Within HSE06, F on O's site next to Ti on Hf's site in HfO2 (Pca21) (charge -1, spin 1, on the O site with 3 Hf at a mean 2.10 Å, about C1 symmetry, nucleus: Hf with 7 O at 2.06 to 2.23 Å, 3.32 Å from the atom with the most spin) (remark: hardly checked against measurements for such a metal; the electron may be partly the host's own; the isotropic part lacks core polarization) is found to have a principal ¹⁷⁷Hf hyperfine value (smallest in size) of 3.19 MHz, a principal ¹⁷⁷Hf hyperfine value (middle in size) of 3.46 MHz and a principal ¹⁷⁷Hf hyperfine value (largest in size) of 3.71 MHz.
A Ti–H defect pair (Ti_Hf–H_i) in HfZrO4 (hafnium zirconate) (Pc) (polar orthorhombic phase, Hf and Zr in alternate (001) planes, charge -3, spin 1, about C1 symmetry, nucleus: Hf with 7 O at 2.06 to 2.23 Å, 3.47 Å from the atom with the most spin) was studied in HSE06 (remark: hardly checked against measurements for such a metal; the isotropic part lacks core polarization), where its principal ¹⁷⁷Hf hyperfine value (smallest in size) equals 4.57 MHz, its principal ¹⁷⁷Hf hyperfine value (middle in size) equals 4.89 MHz and its principal ¹⁷⁷Hf hyperfine value (largest in size) equals 5.10 MHz.
Within HSE06, Al on Si's site next to Ti on Hf's site in HfSiO4 (I41/amd) (charge +2, spin 3/2, about C1 symmetry, nucleus: Hf with 8 O at 2.05 to 2.31 Å, 4.05 Å from the atom with the most spin) (remark: hardly checked against measurements for such a metal; the isotropic part lacks core polarization) is found to have a principal ¹⁷⁷Hf hyperfine value (smallest in size) of -5.65 MHz, a principal ¹⁷⁷Hf hyperfine value (middle in size) of -6.07 MHz and a principal ¹⁷⁷Hf hyperfine value (largest in size) of -6.47 MHz.